Calculated properties

We ran r2SCAN on YPtAl3 [Pnma, orthorhombic] and found that its total DOS at the Fermi energy calculated with SOC is 0.36 per eV per atom and its cohesion energy calculated with SO coupling is 4.88 eV/atom. We ran r2SCAN on Ba2InSn3 [Cm] and found that its barium 5p occupation number per atom is 6.0, its barycentre of the filled part of the Ba 5p band referenced to the Fermi energy is -13.99 eV, its indium 5s occupation number per atom is 1.3, its barycentre of the filled part of the In 5s band referenced to the Fermi energy is -5.46 eV, its indium 5p occupation number per atom is 2.4 and its barycentre of the filled part of the In 5p band referenced to the Fermi energy is -2.30 eV. We ran r²SCAN+U on SrBiCr2O6 [P1, triclinic] and found that its elastic tensor component C11 is 263 GPa, its elastic tensor component C12 is 83.7 GPa, its elastic tensor component C13 is 77.8 GPa, its elastic tensor component C22 is 274 GPa, its elastic tensor component C23 is 90.6 GPa and its elastic tensor component C33 is 254 GPa. When Ba5InAl5 [P-6m2, hexagonal] is calculated with r2SCAN, the fractional change in magnetic moment per fractional change in volume is 1.55 and the hydrostatic bulk modulus is 28.8 GPa. When Sr2CdUS5 [Cmc21, orthorhombic] is calculated with r²SCAN+rVV10, the mean net atomic charge of Sr from Bader analysis is 1.55 e, the mean net atomic charge of Cd from Bader analysis is 0.87 e, the mean net atomic charge of U from Bader analysis is 2.09 e and the mean net atomic charge of S from Bader analysis is -1.21 e. When Tl2PbMgBr6 [P21/c, monoclinic] is calculated with r²SCAN+rVV10, the average Bader volume of Tl is 31.2 Å3, the average Bader volume of Pb is 24.6 Å3, the average Bader volume of Mg is 6.0 Å3 and the average Bader volume of Br is 37.3 Å3. When BaPdAgSb2 [I-4m2, tetragonal] is calculated with r²SCAN+rVV10, the mean atomic volume is 25.6 Å³ per atom. When KCr5S8 [C2/m, monoclinic] is calculated with r2SCAN, the magnetization M is 0.00 μB/atom.